Computed values

| crystal | symmetry | functional | remark | Weiss temperature θW [K] |
|---|---|---|---|---|
| LiScVCl6 | P-31c | r2SCAN+U | - | 0.17 |
| Gd₄VO₄Se₄ | C2/m, No. 12 | r2SCAN | - | -18 |
| V₃OF₇ | C222₁, No. 20 | r2SCAN+U | - | 570 |
| CrSbO4 | Cmmm | r2SCAN+U | - | -12 |
| La₁₂MgCo₆ | Im3̄, No. 204 | r2SCAN | - | 178 |
| VPt2Ag | P4/mmm | r2SCAN | - | -368 |
| HfCr2Al4 | I4/mmm | r2SCAN | - | -1870 |
| Na₃TiCl₆ | P2₁/c, No. 14 | r2SCAN+U | - | 0.77 |
| V₃OF₁₁ | P2₁, No. 4 | r2SCAN+U+rVV10 | - | -16 |
| Cs₃Co₂Br₈ | R3̄m, No. 166 | r2SCAN | - | -8.1 |
| RbNiRhCl₆ | P312, No. 149 | r2SCAN+U+rVV10 | - | 0.52 |
| Ba3NiNb2O9 | P-3m1 | r2SCAN+U | - | -10 |
| PtVO4 | I41md | r2SCAN | - | -1.9 |
| TlCoZrSe₃ | P2₁/m, No. 11 | r2SCAN | - | -273 |
| Cs₃Ti₂Cl₉ | P6₃/mmc, No. 194 | r2SCAN+U+rVV10 | - | -136 |
| Hf₂Cr₃Ir | P6₃/mmc, No. 194 | r2SCAN | - | -1220 |
| Rb₂CuCr₄O₁₄·2H₂O | P1̄, No. 2 | r2SCAN+U | - | -0.38 |
| YBiIrO6 | P-31c | r2SCAN | - | -309 |
| RbTcO₃ | P1̄, No. 2 | r2SCAN | With all its spins parallel, the crystal lies 35 meV per spin above this order in r2SCAN, which is far less than in the model. So its spins don't follow the model, and none of these values can be relied on | -487 |
| Li₂CuP₄O₁₂ | P1̄, No. 2 | r2SCAN+U | - | -0.082 |
| K2Be3Mn2F12 | P213 | r2SCAN+U | - | -1.2 |
| CdCoF₆ | R3̄, No. 148 | r2SCAN+U | - | -2.6 |
| CoNi3As2 | Ibam | r2SCAN | - | 6.5 |
| MgCoTeO₆ | P3̄1c, No. 163 | r2SCAN+U | - | -22 |